Computed values

gas-phase dissociative electron attachment e⁻ + BF3(NHMe2) → BF3⁻ + HNMe2
functional: ωB97M-V//ωB97X-D3(BJ)
remark: not checked against measurements
0 K thermochemical threshold energy: 1.77 eV

gas-phase dissociative electron attachment e⁻ + Si(nPr)(OMe) → Si(nPr)⁻ + OCH3
functional: CCSD(T)//ωB97X-D3(BJ)
remark: not checked against measurements
0 K thermochemical threshold energy: 3.83 eV

gas-phase ion-pair formation e⁻ + MoCp(CO) → MoCp⁻ + CO⁺ + e⁻
functional: ωB97M-V//ωB97X-D3(BJ)
remark: not checked against measurements; a ground state's spin is unsure
0 K thermochemical threshold energy: 15.31 eV

the gas-phase dissociative electron attachment e⁻ + CoI(CO) → CoI⁻ + CO
functional: B2GP-PLYP-D3(BJ)//ωB97X-D3(BJ)
remark: not checked against measurements; a ground state's spin is unsure
0 K thermochemical threshold energy: 0.91 eV

the gas-phase dissociative electron attachment e⁻ + RhMe(CO)3 → Rh(CO)3⁻ + CH3
functional: CCSD(T)//ωB97X-D3(BJ)
remark: not checked against measurements
0 K thermochemical threshold energy: 0.10 eV

gas-phase dissociative electron attachment e⁻ + SnCl3(dmae) → SnCl3 + dmae⁻, dmae: 2-dimethylaminoethoxo
functional: r2SCAN-D4//ωB97X-D3(BJ)
remark: not checked against measurements
0 K thermochemical threshold energy: 1.79 eV

the gas-phase dissociative ionization e⁻ + Te(iPr)Cl → TeCl + iPr⁺ + 2 e⁻
functional: B2GP-PLYP-D3(BJ)//ωB97X-D3(BJ)
remark: not checked against measurements
0 K thermochemical threshold energy: 9.44 eV

gas-phase dissociative electron attachment e⁻ + SiH2(NHtBu)2 → SiH2(NHtBu) + NHtBu⁻
functional: PBE0-D3(BJ)//ωB97X-D3(BJ)
remark: not checked against measurements
0 K thermochemical threshold energy: 3.47 eV

I⁻ production by DEA to gas-phase RuI₂(CO)₄ with RuI(CO)₄ as the neutral fragment
functional: ωB97M-V//ωB97X-D3(BJ)
remark: not checked against measurements
0 K thermochemical threshold energy: -0.76 eV

gas-phase dissociative ionization e⁻ + NiCl2(NMe3) → NiCl(NMe3) + Cl⁺ + 2 e⁻
functional: r2SCAN-D4//ωB97X-D3(BJ)
remark: not checked against measurements
0 K thermochemical threshold energy: 16.72 eV

the gas-phase dissociative electron attachment e⁻ + SiH2=NH → SiH2 + NH⁻, parent molecule: silanimine
functional: PBE0-D3(BJ)//ωB97X-D3(BJ)
remark: not checked against measurements
0 K thermochemical threshold energy: 4.36 eV

gas-phase dissociative electron attachment e⁻ + MoCl5(NHMe2) → MoCl4(NHMe2) + Cl⁻
functional: r2SCAN-D4//ωB97X-D3(BJ)
remark: not checked against measurements
0 K thermochemical threshold energy: -1.52 eV